Calculated properties

| compound | space group | theory | remark | result |
|---|---|---|---|---|
| PbYO | P4/nmm | r2SCAN | - | mass per unit volume 8.22 g/cm³; cohesive energy 5.59 eV atom⁻¹; electronic density of states at the Fermi level N(E$_F$) 0.182 per eV per atom |
| Li$_3$Bi$_3$Te$_2$O$_{12}$ | Ia$\bar{3}$d | PBEsol | - | bulk modulus 117 GPa |
| PbPrO | P4/nmm | r2SCAN | 4f levels left out | calculated energy gap 0.00 eV |
| MnFe$_6$Ga$_6$ | Immm | r2SCAN | - | highest magnetic moment on any atom 3.86 μ_B; μ_0M_s 1.11 T; absolute spin polarisation at the Fermi level 37 %; energy change from FM to the most stable non-FM ordering 54 meV per magnetic atom |